Computed values

Crystal	Case	Functional	Remark	Specific resistance of one spin channel alone (spin up) [fΩ m²]	Specific resistance of one spin channel alone (spin down) [fΩ m²]
the Σ7 (0001) twist grain boundary in hcp Ti	-	PBEsol + Landauer transport	the same calculation in r2SCAN missed its lab check; its magnetic state is unsure	3.89	3.89
Mn substituting for Al at the Σ11 (113)[11̄0] symmetric tilt grain boundary of L1₂ Al₃Sc	1.81 solute atoms per nm²	r2SCAN + Landauer transport	this method missed its lab check on pure metals' clean boundaries; the functionals differ widely on the added resistance; what a magnetic solute adds depends strongly on the functional; may not be converged	3.23	3.00
Co solute at the Σ9 (114)[11̄0] STGB in fcc Rh	substituting for Rh, 3.26 solute atoms per nm²	r2SCAN + Landauer transport	this method missed its lab check on pure metals' clean boundaries; the functionals differ widely on the added resistance; what a magnetic solute adds depends strongly on the functional; may not be converged	0.935	0.956
substitutional Mn on Ti sites at the (131) twin boundary in C54 TiSi₂	2.74 solute atoms per nm², with a the shortest axis and c the longest	PBEsol + Landauer transport	the same calculation in r2SCAN missed its lab check on pure metals' clean boundaries; the functionals differ widely on the added resistance; what a magnetic solute adds depends strongly on the functional; the functionals differ on the solute's moment; may not be converged; its magnetic state is unsure	4.74	4.74
NiAl bicrystal (CsCl structure type) with Ni atoms replaced by Mn at its Σ9 (221)[11̄0] symmetric tilt boundary	4.06 solute atoms per nm²	r2SCAN + Landauer transport	this method missed its lab check on pure metals' clean boundaries; a lower structure may exist; the functionals differ widely on the added resistance; what a magnetic solute adds depends strongly on the functional; may not be converged	2.03	3.02
Mn_Si substitutional defect at the Σ3 (112)/[11̄0] symmetric tilt GB in fluorite CoSi₂	0.96 solute atoms per nm²	PBEsol + Landauer transport	the same calculation in r2SCAN missed its lab check on pure metals' clean boundaries; what a magnetic solute adds depends strongly on the functional; may not be converged	3.27	3.63
Co solute at the Σ17(410)[001] STGB in fcc Cu	substituting for Cu, 3.79 solute atoms per nm²	r2SCAN + Landauer transport	this method missed its lab check on pure metals' clean boundaries; the functionals differ widely on the added resistance; what a magnetic solute adds depends strongly on the functional; may not be converged	0.261	0.383